Computed values

- La4InGa3O12 (space group P-1): DFT-HSE06 LaInO₃–LaGaO₃ mixing energy (Pnma endmembers as reference) 17.12 meV/atom
- La4In3GaO12 (space group P-1): TM (remark: doubtful: it includes the strain energy of another functional's geometry) LaInO₃–LaGaO₃ mixing energy (Pnma endmembers as reference) 16.66 meV/atom